Calculated properties

When Li dissolved in TiB2 (#191) (chemical potentials bounded by the elemental phases or spontaneous vacancy formation, competing compounds not considered) is calculated with PBEsol on r2SCAN geometries (remark: the same calculation in r2SCAN missed its lab check; may not be converged with the cell's size; this route is in doubt), the activation energy for Ti-vacancy-mediated diffusion at equilibrium under Ti-rich conditions, referenced to the most stable site is 11.12 eV and the Q (V_Ti mechanism, equilibrium, B-rich, from the most stable site) is 7.73 eV.
When Zr dissolved in RuTi (#221) (chemical potentials bounded by the elemental phases or spontaneous vacancy formation, competing compounds not considered) is calculated with optB86b-vdW on r2SCAN geometries (remark: the same calculation in r2SCAN missed its lab check; this route is in doubt), the Q (V_Ti mechanism, equilibrium, Ru-rich, from the most stable site) is 4.33 eV and the activation energy for Ti-vacancy-mediated diffusion at equilibrium under Ti-rich conditions, referenced to the most stable site is 5.86 eV.